We ran r2SCAN+rVV10 on AlZrTe (space group P-3m1, no. 164) and found that its heat of formation is -0.6 eV per atom.